Calculations on the gas-phase reaction AsH2(iPr) → AsH + C3H8 with transition-state theory on ωB97M-V (remark: not checked against measurements; the products need a change of spin) yield a log10 of the high-pressure-limit rate constant in s⁻¹ at 200 °C of -9.0, a log10 of the high-pressure-limit rate constant in s⁻¹ at 300 °C of -5.1 and a log10 of the high-pressure-limit rate constant in s⁻¹ at 400 °C of -2.4.
Calculations on the gas-phase reaction Si(vinyl)F3 → SiHF3 + C2H2 with transition-state theory on PBE0-D3(BJ) (remark: not checked against measurements) yield a log10 of the high-pressure-limit rate constant in s⁻¹ at 200 °C of -28.5, a log10 of the high-pressure-limit rate constant in s⁻¹ at 300 °C of -21.2 and a log10 of the high-pressure-limit rate constant in s⁻¹ at 400 °C of -16.0.
With transition-state theory on CCSD(T)//PBE0-D3(BJ), we obtain for the gas-phase reaction SbH2Br → SbH + HBr (remark: not checked against measurements; the products need a change of spin) a log10 of the high-pressure-limit rate constant in s⁻¹ at 200 °C of -10.0, a log10 of the high-pressure-limit rate constant in s⁻¹ at 300 °C of -5.8 and a log10 of the high-pressure-limit rate constant in s⁻¹ at 400 °C of -2.9.
Calculations on the gas-phase reaction Zr(NHiPr)(NMe2)3 → ZrH(NMe2)3 + HN=CMe2 with transition-state theory on PBE0-D3(BJ) (remark: not checked against measurements; the saddle lies below the separated products) yield a log10 of the high-pressure-limit rate constant in s⁻¹ at 200 °C of -3.8, a log10 of the high-pressure-limit rate constant in s⁻¹ at 300 °C of -0.9 and a log10 of the high-pressure-limit rate constant in s⁻¹ at 400 °C of 1.2.
With transition-state theory on ωB97M(2)//PBE0-D3(BJ), we obtain for the gas-phase reaction Ge(NHMe)4 → GeH(NHMe)3 + HN=CH2 (remark: not checked against measurements) a log10 of the high-pressure-limit rate constant in s⁻¹ at 200 °C of -21.9, a log10 of the high-pressure-limit rate constant in s⁻¹ at 300 °C of -15.8 and a log10 of the high-pressure-limit rate constant in s⁻¹ at 400 °C of -11.5.
With transition-state theory on PBE0-D3(BJ), we obtain for the gas-phase reaction SnMe3(O2CH) → SnHMe3 + CO2 (remark: not checked against measurements) a log10 of the high-pressure-limit rate constant in s⁻¹ at 200 °C of -4.0, a log10 of the high-pressure-limit rate constant in s⁻¹ at 300 °C of -1.0 and a log10 of the high-pressure-limit rate constant in s⁻¹ at 400 °C of 1.1.
Calculations on the gas-phase reaction BMe2(iPr) → BHMe2 + propene with transition-state theory on r2SCAN-D4//PBE0-D3(BJ) (remark: not checked against measurements) yield a log10 of the high-pressure-limit rate constant in s⁻¹ at 200 °C of -2.2, a log10 of the high-pressure-limit rate constant in s⁻¹ at 300 °C of 0.3 and a log10 of the high-pressure-limit rate constant in s⁻¹ at 400 °C of 2.1.
With transition-state theory on CCSD(T)//PBE0-D3(BJ), we obtain for the gas-phase reaction SiH3(OtBu) → SiH2 + tBuOH (remark: not checked against measurements) a log10 of the high-pressure-limit rate constant in s⁻¹ at 200 °C of -21.9, a log10 of the high-pressure-limit rate constant in s⁻¹ at 300 °C of -15.7 and a log10 of the high-pressure-limit rate constant in s⁻¹ at 400 °C of -11.3.
Calculations on the gas-phase reaction Sn(tBu)Cl3 → SnHCl3 + Me2C=CH2 with transition-state theory on CCSD(T)//PBE0-D3(BJ) (remark: not checked against measurements) yield a log10 of the high-pressure-limit rate constant in s⁻¹ at 200 °C of -22.5, a log10 of the high-pressure-limit rate constant in s⁻¹ at 300 °C of -16.2 and a log10 of the high-pressure-limit rate constant in s⁻¹ at 400 °C of -11.7.
With transition-state theory on PBE0-D3(BJ), we obtain for the gas-phase reaction AsH2(NiPr2) → AsH3 + iPrN=CMe2 (remark: not checked against measurements) a log10 of the high-pressure-limit rate constant in s⁻¹ at 200 °C of -13.1, a log10 of the high-pressure-limit rate constant in s⁻¹ at 300 °C of -8.5 and a log10 of the high-pressure-limit rate constant in s⁻¹ at 400 °C of -5.2.
Calculations on the gas-phase reaction InEt3 → InHEt2 + C2H4 with transition-state theory on CCSD(T)//PBE0-D3(BJ) (remark: not checked against measurements) yield a log10 of the high-pressure-limit rate constant in s⁻¹ at 200 °C of -3.6, a log10 of the high-pressure-limit rate constant in s⁻¹ at 300 °C of -0.8 and a log10 of the high-pressure-limit rate constant in s⁻¹ at 400 °C of 1.2.
With transition-state theory on ωB97M(2)//PBE0-D3(BJ), we obtain for the gas-phase reaction SiH3(OSiH3) → SiH2 + SiH3(OH) (remark: not checked against measurements) a log10 of the high-pressure-limit rate constant in s⁻¹ at 200 °C of -24.2, a log10 of the high-pressure-limit rate constant in s⁻¹ at 300 °C of -17.5 and a log10 of the high-pressure-limit rate constant in s⁻¹ at 400 °C of -12.8.
With transition-state theory on ωB97M-V//PBE0-D3(BJ), we obtain for the gas-phase reaction ZrCl3(NEtMe) → ZrHCl3 + MeN=CHMe (remark: not checked against measurements; the saddle lies below the separated products) a log10 of the high-pressure-limit rate constant in s⁻¹ at 200 °C of -5.8, a log10 of the high-pressure-limit rate constant in s⁻¹ at 300 °C of -2.5 and a log10 of the high-pressure-limit rate constant in s⁻¹ at 400 °C of -0.1.
With transition-state theory on ωB97M(2)//PBE0-D3(BJ), we obtain for the gas-phase reaction SbH2(NEtMe) → SbH + HNEtMe (remark: not checked against measurements; the products need a change of spin) a log10 of the high-pressure-limit rate constant in s⁻¹ at 200 °C of -5.3, a log10 of the high-pressure-limit rate constant in s⁻¹ at 300 °C of -2.0 and a log10 of the high-pressure-limit rate constant in s⁻¹ at 400 °C of 0.2.
With transition-state theory on r2SCAN-D4//PBE0-D3(BJ), we obtain for the gas-phase reaction Zr(NHiPr)(NMe2)3 → Zr(NH2)(NMe2)3 + propene (remark: not checked against measurements) a log10 of the high-pressure-limit rate constant in s⁻¹ at 200 °C of -16.8, a log10 of the high-pressure-limit rate constant in s⁻¹ at 300 °C of -11.6 and a log10 of the high-pressure-limit rate constant in s⁻¹ at 400 °C of -7.9.
Calculations on the gas-phase reaction Sn(vinyl)4 → SnH(vinyl)3 + C2H2 with transition-state theory on r2SCAN-D4//PBE0-D3(BJ) (remark: not checked against measurements) yield a log10 of the high-pressure-limit rate constant in s⁻¹ at 200 °C of -20.5, a log10 of the high-pressure-limit rate constant in s⁻¹ at 300 °C of -14.5 and a log10 of the high-pressure-limit rate constant in s⁻¹ at 400 °C of -10.3.
With transition-state theory on ωB97M(2)//PBE0-D3(BJ), we obtain for the gas-phase reaction ZnH(nPr) → ZnH2 + propene (remark: not checked against measurements) a log10 of the high-pressure-limit rate constant in s⁻¹ at 200 °C of -6.9, a log10 of the high-pressure-limit rate constant in s⁻¹ at 300 °C of -3.4 and a log10 of the high-pressure-limit rate constant in s⁻¹ at 400 °C of -0.9.
Calculations on the gas-phase reaction BH2Br → BH + HBr with transition-state theory on r2SCAN-D4//PBE0-D3(BJ) (remark: not checked against measurements; the saddle lies below the separated products; the program warned about an electronic state) yield a log10 of the high-pressure-limit rate constant in s⁻¹ at 200 °C of -33.3, a log10 of the high-pressure-limit rate constant in s⁻¹ at 300 °C of -24.7 and a log10 of the high-pressure-limit rate constant in s⁻¹ at 400 °C of -18.8.
Calculations on the gas-phase reaction SnH3(CF3) → SnH2 + CHF3 with transition-state theory on r2SCAN-D4//PBE0-D3(BJ) (remark: not checked against measurements) yield a log10 of the high-pressure-limit rate constant in s⁻¹ at 200 °C of -8.8, a log10 of the high-pressure-limit rate constant in s⁻¹ at 300 °C of -4.8 and a log10 of the high-pressure-limit rate constant in s⁻¹ at 400 °C of -2.1.
Calculations on the gas-phase reaction SiH2(NHtBu)2 → Si(NHtBu)2 + H2 with transition-state theory on ωB97M-V//PBE0-D3(BJ) (remark: not checked against measurements) yield a log10 of the high-pressure-limit rate constant in s⁻¹ at 200 °C of -19.3, a log10 of the high-pressure-limit rate constant in s⁻¹ at 300 °C of -13.6 and a log10 of the high-pressure-limit rate constant in s⁻¹ at 400 °C of -9.6.
With transition-state theory on ωB97M-V//PBE0-D3(BJ), we obtain for the gas-phase reaction BH2Ph → BH + C6H6 (remark: not checked against measurements) a log10 of the high-pressure-limit rate constant in s⁻¹ at 200 °C of -32.0, a log10 of the high-pressure-limit rate constant in s⁻¹ at 300 °C of -23.9 and a log10 of the high-pressure-limit rate constant in s⁻¹ at 400 °C of -18.2.
Calculations on the gas-phase reaction Zn(OtBu)2 → Zn(OH)(OtBu) + Me2C=CH2 with transition-state theory on CCSD(T)//PBE0-D3(BJ) (remark: not checked against measurements) yield a log10 of the high-pressure-limit rate constant in s⁻¹ at 200 °C of -14.3, a log10 of the high-pressure-limit rate constant in s⁻¹ at 300 °C of -9.3 and a log10 of the high-pressure-limit rate constant in s⁻¹ at 400 °C of -5.7.
Calculations on the gas-phase reaction Ga(iPr)3 → GaH(iPr)2 + propene with transition-state theory on ωB97M-V//PBE0-D3(BJ) (remark: not checked against measurements) yield a log10 of the high-pressure-limit rate constant in s⁻¹ at 200 °C of -2.5, a log10 of the high-pressure-limit rate constant in s⁻¹ at 300 °C of 0.3 and a log10 of the high-pressure-limit rate constant in s⁻¹ at 400 °C of 2.2.
Calculations on the gas-phase reaction SiH3(OMe) → SiH2 + MeOH with transition-state theory on ωB97M-V//PBE0-D3(BJ) (remark: not checked against measurements) yield a log10 of the high-pressure-limit rate constant in s⁻¹ at 200 °C of -21.6, a log10 of the high-pressure-limit rate constant in s⁻¹ at 300 °C of -15.5 and a log10 of the high-pressure-limit rate constant in s⁻¹ at 400 °C of -11.1.
Calculations on the gas-phase reaction GeH3(OSiMe3) → GeH2 + SiMe3(OH) with transition-state theory on PBE0-D3(BJ) (remark: not checked against measurements) yield a log10 of the high-pressure-limit rate constant in s⁻¹ at 200 °C of -13.0, a log10 of the high-pressure-limit rate constant in s⁻¹ at 300 °C of -8.4 and a log10 of the high-pressure-limit rate constant in s⁻¹ at 400 °C of -5.2.
Calculations on the gas-phase reaction BH2(SMe) → BH + MeSH with transition-state theory on r2SCAN-D4//PBE0-D3(BJ) (remark: not checked against measurements; the saddle lies below the separated products; the program warned about an electronic state) yield a log10 of the high-pressure-limit rate constant in s⁻¹ at 200 °C of -35.4, a log10 of the high-pressure-limit rate constant in s⁻¹ at 300 °C of -26.2 and a log10 of the high-pressure-limit rate constant in s⁻¹ at 400 °C of -19.7.
Calculations on the gas-phase reaction S(NEt2)2 → S(NHEt)(NEt2) + C2H4 with transition-state theory on r2SCAN-D4//PBE0-D3(BJ) (remark: not checked against measurements) yield a log10 of the high-pressure-limit rate constant in s⁻¹ at 200 °C of -15.8, a log10 of the high-pressure-limit rate constant in s⁻¹ at 300 °C of -10.7 and a log10 of the high-pressure-limit rate constant in s⁻¹ at 400 °C of -7.1.
Calculations on the gas-phase reaction CrO2(OiPr)2 → CrO2H(OiPr) + Me2CO with transition-state theory on PBE0-D3(BJ) (remark: not checked against measurements) yield a log10 of the high-pressure-limit rate constant in s⁻¹ at 200 °C of -7.8, a log10 of the high-pressure-limit rate constant in s⁻¹ at 300 °C of -4.0 and a log10 of the high-pressure-limit rate constant in s⁻¹ at 400 °C of -1.4.
Calculations on the gas-phase reaction W(OiPr)5 → WH(OiPr)4 + Me2CO with transition-state theory on PBE0-D3(BJ) (remark: not checked against measurements; the saddle lies below the separated products) yield a log10 of the high-pressure-limit rate constant in s⁻¹ at 200 °C of -5.5, a log10 of the high-pressure-limit rate constant in s⁻¹ at 300 °C of -2.2 and a log10 of the high-pressure-limit rate constant in s⁻¹ at 400 °C of 0.1.
With transition-state theory on CCSD(T)//PBE0-D3(BJ), we obtain for the gas-phase reaction Te(NiPr2)2 → TeH(NiPr2) + iPrN=CMe2 (remark: not checked against measurements) a log10 of the high-pressure-limit rate constant in s⁻¹ at 200 °C of -6.1, a log10 of the high-pressure-limit rate constant in s⁻¹ at 300 °C of -2.7 and a log10 of the high-pressure-limit rate constant in s⁻¹ at 400 °C of -0.3.
Calculations on the gas-phase reaction InCl2(OEt) → InHCl2 + MeCHO with transition-state theory on PBE0-D3(BJ) (remark: not checked against measurements) yield a log10 of the high-pressure-limit rate constant in s⁻¹ at 200 °C of 0.2, a log10 of the high-pressure-limit rate constant in s⁻¹ at 300 °C of 2.5 and a log10 of the high-pressure-limit rate constant in s⁻¹ at 400 °C of 4.1.
With transition-state theory on ωB97M-V, we obtain for the gas-phase reaction SiH3(SiMe3) → SiH2 + SiHMe3 (remark: not checked against measurements; the saddle lies below the separated products) a log10 of the high-pressure-limit rate constant in s⁻¹ at 200 °C of -5.9, a log10 of the high-pressure-limit rate constant in s⁻¹ at 300 °C of -1.8 and a log10 of the high-pressure-limit rate constant in s⁻¹ at 400 °C of 1.0.